Computed values

Q: What does HSE06 on r2SCAN+rVV10 geometries give for perovskite BaTiO3:Na,Nb (1 Na_Ba + 1 Nb_Ti per 8 f.u.) (one quasi-random cell, stress-free) (remark: not checked against measurements)?
A: The formation energy relative to 0.875 perovskite BaTiO3 + 0.125 perovskite NaNbO3 is 34.7 meV per formula unit.

Q: What does HSE06 ΔSCF on r2SCAN+rVV10 geometries give for a Cl atom (bonded to Mo; one of 2 alike) of intact adsorbed MoO2Cl2 on (10-10)-oriented AlN whose outermost Al atoms each carry one OH and whose outermost N atoms each carry one H (coverage 1.08 per nm²) (remark: its lab check passed, but had no case like this; the surface is metastable, as it has a lower form)?
A: The Cl 2p3/2 core ionization energy (relative to the vacuum level of the surface with no adsorbate, calibrated using one experimental peak) is 203.48 eV.

Q: What does HSE06 give for Tc incorporated on the Ti sublattice (TcTi) in rutile TiO2 (charge +2, spin 1/2, about C2 symmetry, nucleus: Ti with 6 O at 1.93 to 2.07 Å, 3.63 Å from the atom with the most spin, mean of 4 alike) (remark: not checked against measurements)?
A: The ⁴⁷Ti quadrupolar coupling constant is -22.9 MHz and the quadrupole asymmetry parameter is 0.81.

Q: What does TASK on r2SCAN geometries give for crystalline GaAs (F-43m) containing 6.25 Tl_Ga impurities per hundred Ga sites (1.4×10²¹ cm⁻³) (periodic array of neutral dopants, at the undoped r2SCAN lattice, no spin-orbit coupling) (remark: not checked against measurements)?
A: The free-carrier-to-dopant ratio n_free/N_dop (carriers in host bands) is 0.00.